First-principles data

## Si-doped Σ5 (001) twist grain boundary in fcc Rh, one solute atom per 0.72 nm²
r²SCAN results
remark: this method missed its lab check
minimum segregation energy over all sites, relative to a substitutional site in bulk Rh (negative if bound): -0.56 eV

## Zn-Zr co-doped wurtzite AlN with 12.5% Zn and 12.5% Zr on the cation sites, stress-free, one quasi-random Al36Zn6Zr6N48 cell, single domain
GGA-PBEsol results
remark: not checked against measurements
piezoelectric coefficient e33: 2.30 C m⁻²
piezoelectric coefficient e31: -0.80 C m⁻²
piezoelectric coefficient e15: -0.32 C m⁻²
e31,f: -1.89 C m⁻²

## SiMe3Cl adsorbed on GaN(0001), with OH on three in four of the top Ga atoms and H2O on the rest, coverage 0.95 per nm², reacted: split into SiC3H10O (with OH from the surface, unbound) and Cl (on Ga), 1 Si-Cl bond opened
ωB97M-V//r2SCAN+rVV10 results
remark: not checked against measurements; the slab has an unscreened polarization field; the surface is metastable, as it has a lower form; other products may be lower
reaction energy for chemisorption from the gas, with reaction at the surface (negative = exothermic): -1.29 eV

## bare TiN(100) versus amorphous Si3N4 with 4.3 NH2 and 4.3 NH per nm², initial uptake of (2,4-dimethylpentadienyl)(ethylcyclopentadienyl)ruthenium after the inhibitor pyridine (100 Pa; a full layer wherever it stays), precursor at 10 Pa
transition-state theory on r2SCAN+rVV10 (no better than guessing on published processes) results
remark: this method missed its lab check on sticking probabilities; first steps on ideal surfaces, not a film's selectivity; one patch of a glass that a learned potential made; the limits are for a further step that takes 1 s or no time; the slab has a lower form; this approach missed its lab check on selectivity; uptake on Si3N4 may be too low; uptake on TiN(100) may be too low
lower-bound estimate of the decadic logarithm of the uptake-rate ratio of TiN(100) to Si₃N₄ at 150 °C: -77.7
upper end of the estimated range of log10 of the TiN(100)-to-Si₃N₄ uptake rate ratio at 150 °C: -70.0

## pristine TiN(100), reaction [C4H9O3P]H* + MoF6 → [C4H9O3P]MoF5* + HF at a full inhibitor layer of butylphosphonic acid (bound by BuPO3H2 → PC4H10O3* + ½ H2; 5.6 per nm²), 1.78 nm² cell, gas at 10 Pa
transition-state theory on rev-vdW-DF2//r2SCAN+rVV10 results
remark: not checked against measurements; from a constrained structure, not a true saddle; its electronic state is in doubt; the adsorbed precursor is ionized, so this holds only at about one per cell; the final products' energy is unknown; with estimated vibrations
log10 of the net rate per site in s⁻¹ at 250 °C, for this reaction in the absence of competing ones: -35.4
log10 of the net rate per site in s⁻¹ at 400 °C, for this reaction in the absence of competing ones: -27.6
log10 of the net rate per site in s⁻¹ at 550 °C, for this reaction in the absence of competing ones: -22.7

## interstitial O₂ molecule in amorphous In-Ga-Zn oxide (In:Ga:Zn = 10:1:1), at a site beside a void where it rests at charge 0 as a triplet O2 molecule, with O bonded to In at 2.61 Å, and O bonded to Zn at 2.40 Å
r²SCAN results
remark: a learned potential made the glass; not checked against measurements, and a related check on crystals missed; one site in one model; in a larger cell the conduction band may take its electrons
correlation energy U: 0.20 eV

## α-quartz SiO2 in P3221, Al on Si's site next to interstitial Cu, charge -1, spin 1/2, about C2 symmetry, nucleus: O with 2 Si at 1.61 to 1.62 Å, 3.36 Å from the atom with the most spin, mean of 2 alike
r2SCAN on HSE06 geometries results
remark: this charge is never the stable one; in a test radical the isotropic part was over 25% off the all-electron value
¹⁷O hyperfine coupling (A_xx + A_yy + A_zz)/3: -6.93 MHz
axial component of the ¹⁷O hyperfine tensor, (A∥ − A_iso)/2: -0.83 MHz

## bare Ru(0001), N atom (bonded to 2 H and C, and to Ru of the surface) of intact adsorbed MeNH2, coverage 0.99 per nm²
r2SCAN on r2SCAN+rVV10 geometries results
ground-state Bader charge of N: -1.16 e
Bader charge of N with the core hole (hole charge included): -1.28 e
Bader electrons gained by the adsorbate upon core-hole creation (overestimates the charge transfer): 0.48

## amorphous HfO₂ with 6.7×10¹⁴ OH/cm², reaction O-H* + Hf(NMe2)4 → O-Hf(NMe2)3* + HNMe2 (Hf(NMe2)4 = tetrakis(dimethylamido)hafnium) at a full inhibitor layer of trichloro(propyl)silane (bound by Si(nPr)Cl3 + H* → SiC3H7Cl2* + HCl; 2.5 per nm²), 1.19 nm² cell, gas at 10 Pa
transition-state theory on ωB97M-V//r2SCAN+rVV10 results
remark: not checked against measurements; a higher saddle may lie on the way; a surface atom is drawn up, over an unknown barrier; an unconfirmed saddle; one patch of a glass that a learned potential made; other bonds change too; the separated products may be too high; with estimated vibrations
log10 of the net rate per site in s⁻¹ at 150 °C, for this reaction in the absence of competing ones: -15.8
log10 of the net rate per site in s⁻¹ at 250 °C, for this reaction in the absence of competing ones: -14.0
log10 of the net rate per site in s⁻¹ at 350 °C, for this reaction in the absence of competing ones: -12.8

## Ni(CH₃NC(CH₃)NCH₂) adsorbed on Ni/Si-terminated NiSi(111)
rev-vdW-DF2 results
shortest Ni–Si bond length between adsorbate and surface: 2.20 Å
d_min(Ni_ads-Ni_surf): 2.57 Å
shortest C–Si bond length between adsorbate and surface: 1.95 Å
shortest N–Si bond length between adsorbate and surface: 1.82 Å
r_max(C–N), adsorbate-internal bonds: 1.47 Å
C–C bond length in the adsorbate: 1.50 Å

## V_O near the m-HfO₂(001)/a-SiO₂ interface, 3.5 Å into the amorphous SiO2 from interface 2, at a site bonded to 2 Si
HISS results
remark: one site in one model; shallow levels aren't counted; includes a wider rearrangement of the stack
most stable charge state for E_F at the valence band maximum of monoclinic HfO₂: 2 e
stable charge state at E_F = E_CBM of monoclinic HfO₂: 0.00 e

## chlorine-passivated Si(100)-2×1 surface with a single Cl on every dimer atom, O atom (in O4Ru; bonded to Ru, and to 2 Si of the surface; O-Ru 2.17 Å, O-surface Si 1.67 to 1.68 Å; one of 2 alike) of reacted RuO4 (split into Ru (on Si) and 4 × O (on Si)), coverage 0.85 per nm²
r2SCAN ΔSCF on r2SCAN+rVV10 geometries results
remark: its lab check passed, but had no case like this; other products may be lower
BE(O 1s) relative to E_vac of the surface prior to adsorption (single-line experimental calibration): 537.85 eV